First-principles data

Nd7Ni6In2Sn intermetallic (Amm2, orthorhombic) by DFT-r2SCAN => formation enthalpy -0.45 eV per atom
KBa7V4O16TeI (P1, triclinic) by DFT-r2SCAN => formation enthalpy -2.92 eV per atom
Zn16ReP7N24 (Pm, monoclinic) by r2SCANh => formation enthalpy -0.49 eV per atom
Ge2Se3S (P2, monoclinic) by DFT-r2SCAN => magnetization M 0.00 μB/atom
Mn3ScN4 (manganese scandium nitride) (I4/mmm, tetragonal) by DFT-r2SCAN => mass density 5.62 g/cm^3, energy above the convex hull of competing phases 31 meV atom⁻¹, cohesive energy 5.06 eV per atom, electronic density of states at the Fermi level N(E_F) 0.23 per eV per atom
Ta7Sn2H (I4/mmm) by DFT-r2SCAN => mean atomic volume 17.3 A^3/atom
Pr2PdO4 (praseodymium palladium oxide) (I4/mmm, tetragonal) by DFT-r2SCAN => formation enthalpy -2.71 eV per atom
Be2GeSiAs4 (P2221), interstitial H by r2SCAN+rVV10 => lattice volume expansion due to a single hydrogen interstitial 4.4 Å3, M_tot(host cell + one H atom) − M_tot(host cell) 0.00 μB
CsTi9Sn3Bi4 (P-6m2) by r2SCAN+rVV10 => magnetization M 0.02 μB/atom
Ba12Sr5CuU6O36 (P-1, triclinic) by the learned potential PET-OMATPES, at its own relaxed structure and not DFT's => V_0 (MLIP-relaxed structure) 17.03 A^3/atom, formation energy ΔE_f with structures relaxed and evaluated by a machine-learned interatomic potential -3.275 eV per atom, MLIP energy above competing phases (MLIP-relaxed structures) 20 meV atom⁻¹
pyrochlore Tm2V2O7 by DFT-HSE06 (remark: 4f moments left out) => magnetization M 0.18 μB/atom
SnGeF4 (P21, monoclinic) by r2SCAN+rVV10 => mean atomic volume 16.0 A^3/atom